{"compound": "Ca2PdCu", "space_group": "P21/m", "method": "DFT-r2SCAN", "shear modulus G [GPa]": 22.7, "Young's modulus of elasticity [GPa]": 58.6, "Poisson coefficient": 0.29, "volumetric mass density [g/cm³]": 4.42, "bulk modulus (K) [GPa]": 46.1, "A^U": 0.30}
{"compound": "In6Au4Rb", "space_group": "P-6m2, #187", "method": "DFT-r2SCAN", "shear modulus G [GPa]": 23.3, "Young's modulus of elasticity [GPa]": 62.4, "Poisson coefficient": 0.34, "volumetric mass density [g/cm³]": 9.99, "bulk modulus (K) [GPa]": 63.5, "A^U": 0.08}
{"compound": "Cs2AgC2O6", "space_group": "C2/m, #12", "method": "DFT-r2SCAN", "shortest C–O bond length [Å]": 1.25, "shortest Ag–O bond length [Å]": 2.16, "shortest Cs–O bond length [Å]": 3.00}
{"compound": "ScTa2Ru3", "space_group": "P4/mmm", "method": "DFT-r2SCAN", "average partial charge on scandium by Bader partitioning [e]": 1.53, "average partial charge on tantalum by Bader partitioning [e]": 1.25, "average partial charge on ruthenium by Bader partitioning [e]": -1.34}
{"compound": "ZrTaRu2", "space_group": "P4/mmm", "method": "DFT-r2SCAN", "ħω_p [eV]": 5.21, "square root of the mean-square Fermi velocity [×10⁵ m/s]": 4.78, "ρλ [×10⁻¹⁶ Ω m²]": 9.64, "ωp,min [eV]": 5.15, "plasma frequency along the direction where it is highest [eV]": 5.34, "best-axis ρλ [×10⁻¹⁶ Ω m²]": 9.62}
{"compound": "Ir2Y6Te3Se", "space_group": "C2/m, #12", "method": "r2SCAN+rVV10", "interband ε2 at 3 eV": 12, "interband ε2 at 5 eV": 11}
{"compound": "K2BaCuN6O12", "space_group": "Fmmm, #69", "method": "r2SCAN+SOC", "Cu orbital moment for magnetization along the a axis [Bohr magnetons]": 0.017, "m_orb(Cu) for M ∥ b [Bohr magnetons]": 0.023}
{"compound": "RhLaTeO6", "space_group": "P-31c, #163", "method": "DFT-r2SCAN", "density of states effective mass for electrons [mₑ]": 9.8, "Nc at 300 K [per cm³]": 7.7e+20, "energy offset of the second conduction band from the first [eV]": 0.00, "mh* [mₑ]": 7.6, "m*_DOS,h [mₑ]": 21, "effective DOS Nv (T = 300 K) [per cm³]": 2.4e+21}